rev-vdW-DF2//r2SCAN+rVV10 run on otherwise clean Si(001)-2×1, strained by +1.5% in its plane, reaction Cl* + H* → HCl(g) (recombinative desorption) at the two atoms of one dimer (Si-Cl and Si-H), 2.44 nm² cell (remark: r2SCAN+rVV10 missed its lab check on barriers; a lower path may exist; no saddle was found) finished: activation barrier = 2.68 eV, overall energy barrier including desorption (largest rise from any state to a later one) = 2.68 eV
ωB97M-V//r2SCAN+rVV10 run on α-cristobalite SiO2(101) with 4.9 single silanols per nm², reaction O-H* + AlEt3 → O-AlEt2* + C2H6 (first ligand exchange), 1.63 nm² cell (remark: r2SCAN+rVV10 missed its lab check on barriers) finished: transition-state energy relative to the adsorbed state = 0.68 eV, ETS − E(separated reactants) = -0.66 eV, activation energy of the reverse reaction starting from the adsorbed products = 1.86 eV
rev-vdW-DF2//r2SCAN+rVV10 run on Si0.5Ge0.5(100)-(2×1), with one H on each dimer atom, reaction Ge-H* + aniline → Ge-NHPh* + H2, 1.22 nm² cell (remark: r2SCAN+rVV10 missed its lab check on barriers; from a constrained structure, not a true saddle; one random arrangement of the alloy) finished: ΔE‡ (from the adsorbed state) = 1.93 eV, energy of the transition state with respect to the separated reactants = 1.54 eV